Computed values

According to r2SCAN, a substitutional Cd atom (Cd_Ge) in Ge (q = -2) has an on-site force constant of Cd (in any direction) of 8.9 eV/Å².